Task: estimate the PBEsol+U result for GdO2 (space group C2/m, #12).
Answer: magnetic moment 2.33 Bohr magnetons per atom

Task: estimate the PBEsol result for Ge2Sn2STe3 (space group P4/mmm, #123).
Answer: mean atomic volume 26.8 A^3/atom

Q: What does r2SCAN give for TaWCu2Rh2 (space group Imm2)?
A: The mean atomic volume is 14.0 A^3/atom.

Q: What does HSE06 give for Al6BP7 (space group R3m) (remark: doubtful: it includes the strain energy of another functional's geometry)?
A: The formation enthalpy is -0.56 eV/atom.

Q: What does HISS give for LaNiO6I (space group P312) (remark: doubtful)?
A: The harmonic average of the effective mass of holes over crystal directions is 4.492 m_e.

Q: What does PET-OMAD-S (machine-learned potential) give for MgCdZnHgS4 (space group Pmm2, #25) (remark: without LO-TO splitting)?
A: The highest Γ-point phonon frequency is 365 1/cm.

Task: estimate the rev-vdW-DF2 result for In6PBi2Sb3 (space group Cm).
Answer: computed band gap 0.00 eV

Q: What does PBEsol give for CdZn5O6 (space group P3m1, #156)?
A: The formation enthalpy is -1.37 eV/atom.